Calculated properties

* K$_2$Hg$_5$ (space group P4/mbm): r2SCAN meta-GGA volume 35.0 Å³/atom
* Na3NiH5 (space group P4/nmm): r2SCAN meta-GGA volume 10.9 Å³/atom
* V$_6$ReIr (space group Pm$\bar{3}$): r2SCAN meta-GGA volume 13.6 Å³/atom
* NaZnNiF$_6$ (space group P1): r2SCAN+U volume 11.9 Å³/atom
* MnNi$_5$CuAl (space group Immm): r2SCAN meta-GGA volume 11.2 Å³/atom
* Li$_3$Ho$_2$Bi$_3$ (space group R$\bar{3}$m): DFT (PBE) volume 24.8 Å³/atom
* AgCr$_2$S$_4$ (space group R3m): r2SCAN+rVV10 volume 17.7 Å³/atom
* Ti$_2$TcAl (space group P4/mmm): r2SCAN meta-GGA volume 15.4 Å³/atom